First-principles data

When Fe on Si's site in 4H-SiC in P63mc (on the hexagonal site of Si, net spin 4 μB at charge 0 and 5 μB at charge -1) is calculated with HISS + one-dimensional multiphonon theory with HSE06 coupling (remark: from an extrapolated curve; other routes probably dominate; such values missed their lab check badly, and real capture can be far faster), the hole capture cross-section σ_p at 300 K via direct multiphonon emission, defect charge q = -1 before capture is 1.1e-15 cm².

We ran DD-r2SCAN + one-dimensional multiphonon theory with HSE06 coupling on interstitial O in 2H-aluminium nitride (μ_tot(q = -1) = 1 μB, μ_tot(q = -2) = 0 μB, q = -2 in a metastable atomic configuration) (remark: one charge is never the lowest (negative U); one vibration describes it poorly; depends on where the coupling is taken; such values missed their lab check badly, and real capture can be far faster) and found that its direct NMP electron capture cross section, 300 K, charge state -1 is 1.6e-19 cm².

We ran DD-r2SCAN + one-dimensional multiphonon theory with HSE06 coupling on the complex formed by a Be dopant on a Ga site and a vacant N site in hexagonal gallium mononitride (spin state with total moment 0 μB for defect charge +2 and 1 μB for defect charge +1) (remark: one charge is never the lowest (negative U); from an extrapolated curve; other routes probably dominate; such values missed their lab check badly, and real capture can be far faster) and found that its direct NMP electron capture cross section, 300 K, charge state +2 is 1.6e-17 cm².

We ran HISS + one-dimensional multiphonon theory with HSE06 coupling on an Au dopant on a Zn site in B4 zinc monoxide (spin state with total moment 1 μB for defect charge 0 and 0 μB for defect charge -1) (remark: from an extrapolated curve; other routes probably dominate; depends on where the coupling is taken; such values missed their lab check badly, and real capture can be far faster) and found that its hole capture cross-section σ_p at 300 K via direct multiphonon emission, defect charge q = -1 before capture is 6.4e-18 cm².